DFT results

Q: What does HSE12s give for the (101) surface of ZrV2Ga4 [I4/mmm] (12.0 Å film)?
A: The electron work function is 4.62 eV.

Task: estimate the r²SCAN+SOC result for RuPt2(001) [I4/mmm] (17.5 Å film).
Answer: electron work function 5.47 eV

Task: estimate the r2SCAN result for CoPtNi2Si5(11-20) [P3m1] (3.7 Å film).
Answer: electron work function 4.49 eV

Task: estimate the PBEsol result for the (110) surface of Au8Ag3In2 [Cmmm] (21.0 Å film).
Answer: electron work function 4.69 eV